crystal  symmetry  system  measured  theory  remark  result
amorphous InGaZnO4 cooled from the melt at 270 K/ps  -  O atom (bonded to 1 In, 1 Ga and 1 Zn; 3.13 Å from the defect) at an O vacancy (charge +2; the missing O was bonded to 2 Ga and 1 Zn; nearest metals Ga at 2.1 Å, Ga at 2.7 Å, Zn at 2.7 Å, Ga at 3.4 Å and Zn at 3.9 Å)  -  LAK on r²SCAN geometries  such values missed their lab check; a learned potential made the glass  C_Q(¹⁷O) 4.21 MHz
the gas-phase dissociation GeMe2Cl2 → GeMe2Cl + Cl  -  -  -  CCSD(T)//ωB97X-D3(BJ)  not checked against measurements  bond dissociation energy at 0 K 4.30 eV
gas-phase dissociative electron attachment e⁻ + TeCl(SMe) → Te(SMe) + Cl⁻  -  -  -  CCSD(T)//ωB97X-D3(BJ)  not checked against measurements  0 K thermochemical threshold energy -0.95 eV
α-cristobalite SiO2(101) with 4.9 single silanols per nm²  -  reaction O-SiMe2(NMe2)* + NH2 → O-SiMe2(NMeCH2)* + NH3 (hydrogen abstraction by a radical; following O-H* + SiMe2(NMe2)2 → O-SiMe2(NMe2)* + HNMe2; the grafted Si is bonded to one O of the surface), 1.63 nm² cell  -  transition-state theory on HSE06-D3(BJ)//r²SCAN+rVV10  not checked against measurements; depends on whether the radical takes a hydrogen bond  log10(rate/s⁻¹) per free site from the gas at 1 Torr, 100 °C 3.0; log10(rate/s⁻¹) per free site from the gas at 1 Torr, 200 °C 3.0; log10(rate/s⁻¹) per free site from the gas at 1 Torr, 300 °C 3.1; log10(rate/s⁻¹) per free site from the gas at 1 Torr, 400 °C 3.2
La,Y-codoped t-ZrO2 (P42/nmc) with 3.12% La and 3.12% Y on the cation sublattice and 1.56% of O sites vacant for charge compensation  -  fully relaxed Zr30LaYO63 supercell, one special quasi-random structure  -  DFT-LDA  the same calculation in r2SCAN+rVV10 missed its lab check  ΔE relative to the polar Pca2_1 phase -14.6 meV per formula unit
amorphous HfF4  -  top Hf atom (originally bonded to 6 F) carrying 4 HCOO (the surface has 4 F fewer), 1.39 nm² cell  -  r²SCAN+rVV10  one site of one small amorphous model  atomic charge of Hf from Bader analysis 2.87 e; Σq_Bader over the ligands -2.67 e; outward movement of the Hf atom 0.10 angstrom; shortest bond distance from the Hf atom to the surface 2.10 angstrom; number of bonds anchoring the hafnium atom to the surface that remain 3
amorphous WO3 with 4.1 OH per nm² (a model of tungsten's native oxide)  -  reaction O-H* + MoCp2H2 → O-MoH2(C5H5)* + CpH (MoCp2H2 = bis(cyclopentadienyl)dihydridomolybdenum), 1.46 nm² cell, gas at 10 Pa  -  transition-state theory on rev-vdW-DF2//r²SCAN+rVV10  this method missed its lab check on sticking probabilities; one patch of a glass that a learned potential made  log₁₀ of the net reaction rate per surface site (s⁻¹) at 150 °C, side reactions ignored -2.5; log₁₀ of the net reaction rate per surface site (s⁻¹) at 250 °C, side reactions ignored -1.1; log₁₀ of the net reaction rate per surface site (s⁻¹) at 350 °C, side reactions ignored -0.3; log₁₀ of the net reaction rate per surface site (s⁻¹) at 450 °C, side reactions ignored 0.0
NH2/NH-terminated amorphous Si3N4 (4.3 NH2/nm², 4.3 NH/nm²)  -  reaction N-H* + Hf(NEtMe)4 → N-Hf(NEtMe)3* + HNEtMe (Hf(NEtMe)4 = tetrakis(ethylmethylamido)hafnium) at a full inhibitor layer of acetic acid (bound by AcOH + NH2* → C2H3O2* + NH3; 4.3 per nm²), in-plane cell area 1.16 nm²  -  r²SCAN+rVV10  not checked against measurements; its edge-sharing tetrahedra may be unusually reactive; one patch of a glass that a learned potential made; the slab has a lower form  ΔETS (vs. separated reactants) 0.85 eV; inhibitor-induced shift in transition-state energy (inhibited minus uninhibited surface, each at its best site) 1.61 eV; reaction energy with the products still adsorbed, referenced to the separated reactants 0.36 eV; ΔE_rxn (separated reactants → separated products) -0.32 eV
wurtzite GaN alloyed with Y at 16.7% of the cation sites  -  +1% biaxially strained (0001) film, disorder represented by a single Ga40Y8N48 SQS, concerted polarization flip through the flat-layered hexagonal structure  -  r2SCAN meta-GGA  the same calculation in r2SCAN+rVV10 missed its lab check; real films switch at far lower fields  theoretical intrinsic coercivity from the steepest slope of the polarization-reversal path, forward 33.9 MV/cm; homogeneous-switching coercive field from the path's steepest slope, backward 34.0 MV/cm
the aqueous equilibrium [Co(H2O)6]²⁺ + H2NSO3⁻ ⇌ [Co(H2NSO3)(H2O)5]⁺ + H2O  -  ligand, in any protonation state: sulfamate  -  r²SCAN-D4/SMD//B3LYP-D4 with no outer waters  the same calculation in ωB97M-V/SMD missed its lab check; the method's mean absolute error on like measurements is 8.8 log units  log K for binding at 25 °C 3.5
surface reaction chain-C6(ads) → 2 CCC(ads) on Mo(110)  -  chain-C6: a chain of bare carbon atoms  -  optB88-vdW//rev-vdW-DF2  the same calculation in rev-vdW-DF2 missed its lab check  activation barrier relative to the adsorbed reactant 1.30 eV
[VF2(OH)(H2O)3]⁺ cation in water  -  octahedral coordination, spin doublet  -  B3LYP-D4/C-PCM with no outer waters  -  minimum vanadium-to-fluorine bond distance 1.794 angstrom; longest V–F bond distance 1.800 angstrom; V–OH distance 1.732 angstrom; length of the shortest V–OH₂ bond 2.028 angstrom; longest V–water bond distance 2.140 angstrom
cobalt  Fm-3m  (111) slab, 16.0 Å thick slab, relaxed (1×1) surface, cleaved between atomic layers 2.00 Å apart  Co (fcc, Fm-3m): work function = 5 eV  DFT (PBEsol)  -  work function φ 5.19 eV
SiMe3Cl adsorbed on hydroxylated bixbyite Y2O3(111), with 3.1 bridging OH per nm²  -  intact molecule, surface coverage 0.52 nm^-2  -  r²SCAN+rVV10  at best metastable, as a reacted form is lower in r2SCAN+rVV10  shortest Cl-Y bond length between adsorbate and surface 3.12 angstrom; maximum change in Si–Cl bond length upon adsorption 0.044 angstrom
Cl-covered Si(111)  -  reaction GeCl2(g) + Cl* → GeCl3* (insertion in a surface bond) at a surface Si atom, 1.15 nm² cell  -  HSE06-D3(BJ)//r²SCAN+rVV10 with a CCSD(T) cluster correction  not checked against measurements  reactant adsorption energy (negative if bound) -0.36 eV; reaction energy relative to the separated reactants 0.44 eV
CH3CCH surface species on a NbSi2(10-12) slab with silicon termination  -  -  -  rev-vdW-DF2  -  minimum adsorbate–surface C–Si distance 1.89 angstrom; minimum adsorbate–surface C–Nb distance 2.37 angstrom; length of the C–H bond in the adsorbed state 1.10 angstrom; longest carbon-carbon bond length in the adsorbate 1.51 angstrom
HfO2 in the polar orthorhombic phase (space group Pca2_1, No. 29) with uncompensated V_O on 1.56% of O sites  -  (111) film at 0% biaxial strain, Hf32O63 cell, uniform polarization reversal with the polar and spacer layers swapping roles  -  DFT-LDA  not checked against measurements  total energy change on polarization reversal with the dopant configuration frozen 7.2 meV per formula unit; spontaneous polarisation along c, taken as half the switched charge 57.6 μC/cm2
c-C5(ads) → CCCCC(ads) on Rh(211)  -  ring-C5: a ring of bare carbon atoms  -  rev-vdW-DF2  not checked against measurements; the surface itself rearranges  ΔE_rxn (species adsorbed separately) -1.49 eV
amorphous Al3O3N  -  one H2O molecule, at one cell's lowest site, centred 2 Å from the nearest atom of the undisturbed glass, closest contact H to O 1.42 Å  -  r²SCAN on r²SCAN+rVV10 geometries  not checked against measurements; a learned potential made the glass; bonds of the glass change; for the intact gas, which may also react with the glass  incorporation energy E_inc (free-gas reference, negative means bound) -0.21 eV
gaseous dimethylcadmium (CdMe2)  -  C atom (bonded to 3 H and Cd; one of 2 alike), free molecule  -  RPBE ΔSCF on r²SCAN+rVV10 geometries  its lab check passed, but lacked some of these elements  C 1s binding energy (referenced to the vacuum level, calibrated to one measured line) 289.35 eV; C 1s binding energy shift relative to C bonded to 4 H in gas-phase CH4 -1.49 eV
a 2-atom Ag cluster on bare Ge(100), with buckled dimers (p(2×2))  -  lowest form found, unreacted with the surface  -  rev-vdW-DF2  the same calculation in r2SCAN+rVV10 missed its lab check  formation energy per metal atom (reference: bulk metal) 0.55 eV; per-atom atomisation energy of the adsorbed cluster into gas-phase atoms, leaving the clean slab 2.22 eV
the Al adatom on Al-terminated CsCl-type OsAl(111)  -  ideal cut, lowest-energy termination  -  PBEsol + transition-state theory with r²SCAN vibrations  the same calculation in r2SCAN missed its lab check on pure metals' adatoms; this ideal face wouldn't be stable in equilibrium  log10 of the surface-defect hopping diffusivity in cm²/s at 300 °C -10.2
the gas-phase dissociation SiMe2(OMe) → SiMe2 + OCH3  -  -  -  r²SCAN-D4//ωB97X-D3(BJ)  not checked against measurements  bond dissociation energy at 0 K 3.85 eV
Si2Cl6 bound to hydroxylated α-Al2O3(0001), areal density of bridging OH 15.3/nm²  -  intact molecule, surface coverage 0.73 nm^-2  -  r²SCAN+rVV10  not checked against measurements; partly dissociated, with a bond stretched by over 18%; a bond of the surface opens  adsorption energy E_ads (negative = exothermic) -0.93 eV
uncovered W(110) vs. NH2/NH-terminated amorphous Si3N4 (4.3 and 4.3 per nm² respectively)  -  initial uptake of dicarbonyl(methylcyclopentadienyl)(nitrosyl)molybdenum after the inhibitor acetic acid (100 Pa; a full layer wherever it stays), precursor pressure at the surface 10 Pa  -  transition-state theory on r²SCAN+rVV10 (no better than guessing on published processes)  this method missed its lab check on sticking probabilities; first steps on ideal surfaces, not a film's selectivity; one patch of a glass that a learned potential made; the slab has a lower form; this approach missed its lab check on selectivity; uptake on Si3N4 may be too high; uptake on W(110) is rough  log10 of the ratio of the uptake rate on W(110) to that on Si3N4 at 150 °C -4.2; log10 of the ratio of the uptake rate on W(110) to that on Si3N4 at 250 °C -4.0; log10 of the ratio of the uptake rate on W(110) to that on Si3N4 at 350 °C -3.9
wurtzite AlN  P63mc  Ge on Al's site, charge -1, atom: Ge with 3 N at 2.02 Å, part of the defect  -  HSE06 ΔSCF on r²SCAN geometries  such values missed their lab check  Ge 2p binding energy minus that of germanium substituting for aluminum in charge state +1 -2.59 eV
AlH2Cl on Ir(111)  -  -  -  RPBE//rev-vdW-DF2  the same calculation in rev-vdW-DF2 missed its lab check; a bond is so stretched that an adsorbate may be little more than its pieces  E_ads (negative if bound) -3.46 eV; formation energy relative to Al(s), HCl(g) and H2(g) -3.67 eV
junction of face-centered cubic copper (111) and hexagonal close-packed ruthenium (0001)  -  sequence from the lowest layer up, 13:12 near-coincidence of surface cells, strains within 1.4%, 16° rotation between one crystal's close-packed rows and the next's  -  r2SCAN meta-GGA  this method missed its lab check; an idealized interface  Wad of the Cu/Ru interface with Cu below 3.33 J m⁻²
initially bare TiN(100), after replacing 2.8 N per nm² by O  -  0.71 nm² cell  -  r²SCAN+rVV10  -  q_Ti from Bader analysis before modification, averaged over surface Ti that will bond to 1 added O 1.82 e; average Bader charge on surface Ti atoms with 1 added O, after surface modification 1.79 e; initial mean bond distance to back-bonded N neighbours, intact bonds, for surface Ti that takes up 1 added O 2.095 angstrom; ⟨d(Ti–N)⟩ of the intact back bonds after modification for surface Ti bonded to 1 of the added O atoms 2.077 angstrom
gaseous CH3CCN(CH3)CH3  -  10 Pa diluted in 100 Pa N2  -  unimolecular rate theory on ωB97M-V//PBE0-D3(BJ)  this method missed its lab check on main-group rates; faster routes may be missing  log10 of the upper limit to the total single-step unimolecular decomposition rate in s⁻¹ at 100 °C -19.2; log10 of the upper limit to the total single-step unimolecular decomposition rate in s⁻¹ at 200 °C -11.1; log10 of the upper limit to the total single-step unimolecular decomposition rate in s⁻¹ at 300 °C -5.8; log10 of the upper limit to the total single-step unimolecular decomposition rate in s⁻¹ at 400 °C -2.1; temperature at which the maximum estimate of the total one-step unimolecular dissociation rate reaches 0.01 s⁻¹ 405 °C
anatase titanium dioxide  I41/amd  lead substituting for titanium  -  DD-RSH-CAM  this charge state isn't settled  dNN(Pb–O) at q = 0 2.08 angstrom; displacement of Pb from the lattice site in charge state 0 0.00 angstrom; dNN(Pb–O) at q = -2 2.24 angstrom; displacement of Pb from the lattice site in charge state -2 0.01 angstrom
amorphous SiOCN (hydrogen content 11 at.%, cell composition Si40O40N18C10H14)  -  reaction Si-N + HF → Si-F + H-N of one molecule with one Si-N bond, attack at Si bearing 2 O and 2 N, one 1.72 Å bond chosen as representative, leaving N attached to 3 Si with its other bonds 122° and 127° from it  -  r²SCAN on r²SCAN+rVV10 geometries  barely checked against measurements; the glass is a bond-switching model; probably about 0.2 eV too low, to judge by coupled cluster on molecules; the attacked bond doesn't fully break  energy of the activated complex relative to the free gas and the bare glass 1.06 eV; barrier height from the molecule's lowest-energy configuration adjacent to the bond 1.35 eV